DFT results

The reaction BCl3(g) + H* → BCl2* + HCl(g) (exchange with a surface group; the two bonds swap partners) at a surface Si atom on Si(111):H (A_cell = 1.15 nm²) was studied in HSE06-D3(BJ)//r²SCAN+rVV10 with a ωB97M-V cluster correction (remark: not checked against measurements), where its adsorption energy before reaction (negative if bound) equals -0.32 eV, its reaction energy (from the separated reactants to the separated products) equals 0.56 eV, its reaction energy (from the separated reactants to the adsorbed products, before desorption) equals 0.38 eV and its desorption energy of the gaseous product equals 0.18 eV.

The reaction O-SiMe(OMe)2* + H2O → O-SiMe(OH)(OMe)* + MeOH (co-reactant's ligand exchange; following O-H* + SiMe(OMe)3 → O-SiMe(OMe)2* + MeOH; the grafted Si is bonded to one O of the surface) on a-SiO2 with 4.1 OH/nm² (in-plane supercell area 1.45 nm²) was studied in RPBE//r²SCAN+rVV10 (remark: not checked against measurements; one patch of a glass that a learned potential made), where its adsorption energy before reaction (negative if bound) equals -0.08 eV, its reaction energy (from the separated reactants to the separated products) equals 0.12 eV, its reaction energy (from the separated reactants to the separated products, at the best site found) equals -0.11 eV, its reaction energy (from the separated reactants to the adsorbed products, before desorption) equals 0.14 eV and its desorption energy of the gaseous product equals -0.02 eV.